## MgCu2-type HfMo2(111) contact to hexagonal Al5C3N(0001)
r²SCAN+rVV10 with HSE06 band edges results
remark: this method failed a lab check: a barrier's change between two metals on one substrate
electron injection barrier: 0.33 eV
hole injection barrier: 1.97 eV

## cubic iron(110)/tetragonal Ca2ZnN2(001)
r²SCAN+rVV10 results
remark: this method failed a lab check: work of separation
W_sep: 1.06 J/m^2

## amorphous SiO2/largely crystalline HfO2 with a mixed oxide layer of 75% Ce and 25% Ta
r²SCAN with HSE06's opening results
remark: a learned potential made the glass
calculated slab band gap: 2.725 eV

## Pm-3m LaCd(110) on Ia-3 Dy2O3(110)
r²SCAN+rVV10 results
closest atomic contact across the interface: 2.34 Å
interface dipole potential step ΔV: 1.80 eV

## cubic TiIr3(100)/B2 LiTl(100)
r²SCAN+rVV10 results
W_sep: 3.11 J/m^2
closest atomic contact across the interface: 2.50 Å
contact potential Vc: 2.28 eV

## monoclinic CuAl(001) contact to rhombohedral LaCuO2(01-12)
r²SCAN+rVV10 with HSE06 band edges results
remark: this method failed a lab check: a barrier's change between two metals on one substrate
electron injection barrier: 0.98 eV
hole injection barrier: 2.84 eV

## TiAl-terminated Ti3AlN(111) with a tantalum(110) overlayer
r²SCAN+rVV10 results
W_sep: 4.86 J/m^2
Wad (capped at 2γ_metal): 4.86 J/m^2
contact angle: 46 degrees
interfacial distance: 2.29 Å

## cubic hafnium oxide (111)/orthorhombic zinc orthostannate (101) [spinel (111)]
r²SCAN+rVV10 results
W_sep: 0.90 J/m^2
closest atomic contact across the interface: 1.86 Å
interface dipole potential step ΔV: -0.72 eV

## Pt substituting for Ti at the TiN(001)/InP(001) interface, 2D concentration of 1.43×10¹⁴ atoms per cm²
r²SCAN results
remark: the Fermi level reaches a band edge; an idealized interface; this method failed its lab check on Si and Ge
ΔΦBn (doped − undoped): -0.22 eV

## amorphous Tm0.7Al0.3O0.91N0.39 on GaN
r²SCAN with hybrid band edges results
remark: a learned potential made the glass; this method failed a lab check: barrier for electrons; 4f levels left out
conduction band offset (Tm0.7Al0.3O0.91N0.39 minus GaN): 1.211 eV

## hexagonal chromium aluminum carbide (0001)/trigonal lanthanum oxyselenide (01-11)
r²SCAN+rVV10 results
closest atomic contact across the interface: 2.04 Å
interface dipole potential step ΔV: 2.22 eV

## silicon carbide (110) [F-43m]/tetragonal Ba4As2O(001)
r²SCAN+rVV10 results
W_sep: 1.03 J/m^2
closest atomic contact across the interface: 2.47 Å
interface dipole potential step ΔV: 2.44 eV

## film of orthorhombic magnesium germanium nitride (100) on B1 sodium hydride (100)
r²SCAN+rVV10 with HSE06 band edges results
VBM of MgGeN2 relative to NaH: 0.76 eV
CBM of MgGeN2 relative to NaH: 0.03 eV

## I-42d CuAlSe2(101) on I-42d CuInS2(101), fit 3
HSE06 results
remark: this method missed its lab check
VBM of CuAlSe2 relative to CuInS2: -0.36 eV
CBM of CuAlSe2 relative to CuInS2: 0.76 eV

## molybdenum dioxide (100) with a Pt3Sn(111) overlayer
r²SCAN+rVV10 results
interfacial distance: 2.04 Å

## dihafnium silicide/gallium nitride (000-1) stack
r²SCAN with HSE06 band edges results
remark: this method failed its lab check
electron injection barrier: 0.84 eV
hole injection barrier: 2.31 eV